According to MACE-MPA-0 (machine-learned potential), TiCd2 (P6/mmm) has a lowest q = 0 optical phonon frequency ν_opt (minus sign if imaginary) of 38.69 1/cm.
At the PET-MAD-S 1.6+D3(BJ) (machine-learned potential) level, AlSc₂Cs₃Sb₃H₃ (R3) shows a lowest q = 0 optical phonon frequency ν_opt (minus sign if imaginary) of 55.45 1/cm.
At the r²SCAN level, InB4P5 (R3m) shows a lowest q = 0 optical phonon frequency ν_opt (minus sign if imaginary) of 38.11 1/cm.
At the HSE level, Sn₂CaSe₃ (Immm) (shear strain of +0.75% between the [001] and [010] directions) (remark: doubtful: the cell may not be fully relaxed) shows a lowest q = 0 optical phonon frequency ν_opt (minus sign if imaginary) of -41.05 1/cm.
According to r²SCAN, Ti₂SiSn (I4̄m2) (with the lattice vectors of Ti₂AlSn) has a lowest q = 0 optical phonon frequency ν_opt (minus sign if imaginary) of 117.2 1/cm, a phonon-limited basal-plane resistivity at 300 K of 62.21 uOhm cm, a phonon-limited electrical resistivity ρc at 300 K of 46.54 uOhm cm, a λe-ph of 0.674 and a mean free path of electrons at 300 K of 2.761 nm.
According to N12, Al₂Ru (I4/mmm) (+2.25% [001] uniaxial strain, lateral dimensions fixed) has a lowest q = 0 optical phonon frequency ν_opt (minus sign if imaginary) of 225.2 1/cm.
According to SevenNet-l3i5 (machine-learned potential), Ga₂InN₂As (P3m1) ((101̄0) plane strained biaxially by +2.4%) has a lowest q = 0 optical phonon frequency ν_opt (minus sign if imaginary) of 56.47 1/cm.
At the HSE level, Mg3Hg2Te5 (R3m) (at 1 GPa) shows a lowest q = 0 optical phonon frequency ν_opt (minus sign if imaginary) of 17.26 1/cm.
At the PET-OMat-S (machine-learned potential) level, In₅PdCa (P4/mmm) shows a lowest q = 0 optical phonon frequency ν_opt (minus sign if imaginary) of 54.95 1/cm.
According to r²SCAN, Hg4SeTe3 (P3m1) (on the lattice of Hg4STe3) has a lowest q = 0 optical phonon frequency ν_opt (minus sign if imaginary) of 13.45 1/cm.
At the GGA-PBEsol level, RhY₂Mg (P4/mmm) shows a lowest q = 0 optical phonon frequency ν_opt (minus sign if imaginary) of 82.29 1/cm, a phonon-limited basal-plane resistivity at 300 K of 26.21 uOhm cm, a phonon-limited electrical resistivity ρc at 300 K of 46.13 uOhm cm, a λe-ph of 0.507 and a mean free path of electrons at 300 K of 4.688 nm.
According to GGA-PBEsol, InCuAu₄ (P3m1) has a lowest q = 0 optical phonon frequency ν_opt (minus sign if imaginary) of 31.72 1/cm.
At the GGA-PBEsol level, Al₂GaBP₄ (R3m) ((0001) plane strained biaxially by -1.2%) shows a lowest q = 0 optical phonon frequency ν_opt (minus sign if imaginary) of 72.90 1/cm.
According to HSE, MoRu4Co (R3) has a lowest q = 0 optical phonon frequency ν_opt (minus sign if imaginary) of 104.4 1/cm.
At the GGA-PBEsol level, Sc2YAl2N5 (R3m) (+3% biaxial strain in the (0001) plane, other dimensions held) shows a lowest q = 0 optical phonon frequency ν_opt (minus sign if imaginary) of 104.6 1/cm.
According to r2SCAN+rVV10, TaTiS₃Se (P3m1) (with the lattice vectors of HfTaS₃Se) has a lowest q = 0 optical phonon frequency ν_opt (minus sign if imaginary) of 24.03 1/cm.